| crystal | system | theory | remark | result |
|---|---|---|---|---|
| the gas-phase protolysis Nb(N(CH3)2)5 + HI → Nb(N(CH3)2)4I + HN(CH3)2 | - | ωB97M-V//ωB97X-D3(BJ) | this method missed its lab check on transition metals' reaction enthalpies | heat of reaction ΔH at 298 K -100.1 kJ mol⁻¹; Gibbs free energy of reaction at 100 °C and 1 bar -118.6 kJ mol⁻¹; Gibbs free energy of reaction at 200 °C and 1 bar -122.4 kJ mol⁻¹; Gibbs free energy of reaction at 300 °C and 1 bar -125.9 kJ mol⁻¹; Gibbs free energy of reaction at 400 °C and 1 bar -129.0 kJ mol⁻¹ |
| gas-phase ligand exchange TaCp(CO)4 + AlH3 → TaH(CO)4 + AlH2Cp | - | PW6B95-D3(BJ)//ωB97X-D3(BJ) | not checked against measurements | heat of reaction ΔH at 298 K 227.5 kJ mol⁻¹ |
| gas-phase proton-transfer reaction SiHCl$_2$OH + H$_2$O → SiCl$_2$(OH)$_2$ + H$_2$ | - | ωB97M-V//ωB97X-D3(BJ) | - | heat of reaction ΔH at 298 K -100.1 kJ mol⁻¹; Gibbs free energy of reaction at 100 °C and 1 bar -89.4 kJ mol⁻¹; Gibbs free energy of reaction at 200 °C and 1 bar -86.9 kJ mol⁻¹; Gibbs free energy of reaction at 300 °C and 1 bar -84.8 kJ mol⁻¹; Gibbs free energy of reaction at 400 °C and 1 bar -82.8 kJ mol⁻¹ |
| the gas-phase silylation Mo(N(CH3)2)4 + Si2H6 → Mo(N(CH3)2)3(SiH3) + SiH3N(CH3)2 | - | PW6B95-D3(BJ)//ωB97X-D3(BJ) | not checked against measurements; a ground state's spin is unsure | heat of reaction ΔH at 298 K 10.8 kJ mol⁻¹ |
| gas-phase protolysis Ir(acac)(cod) + (CH3)3CNH2 → Ir((CH3)3CNH)(cod) + Hacac | Hacac: acetylacetone (enol), acac: acetylacetonate, cod: 1,5-cyclooctadiene | r2SCAN-D4//ωB97X-D3(BJ) | the same calculation in ωB97M-V missed its lab check on transition metals' reaction enthalpies | heat of reaction ΔH at 298 K 145.4 kJ mol⁻¹ |
| the gas-phase protolysis SiH2I2 + (CH3)3CNH2 → SiHI2NHC(CH3)3 + H2 | - | PBE0-D3(BJ)//ωB97X-D3(BJ) | - | heat of reaction ΔH at 298 K -58.3 kJ mol⁻¹ |
| the gas-phase ligand exchange SiH(CH2CH3)2(CH3) + Zn(C2H5)2 → SiH(CH2CH3)3 + Zn(C2H5)(CH3) | - | r2SCAN-D4//ωB97X-D3(BJ) | not checked against measurements | heat of reaction ΔH at 298 K -8.5 kJ mol⁻¹ |
| the gas-phase protolysis WO2Cl2 + (CH3)2NNH2 → WO2(CH3N(CH3)NH)Cl + HCl | - | PBE0-D3(BJ)//ωB97X-D3(BJ) | the same calculation in ωB97M-V missed its lab check on transition metals' reaction enthalpies | heat of reaction ΔH at 298 K -3.7 kJ mol⁻¹ |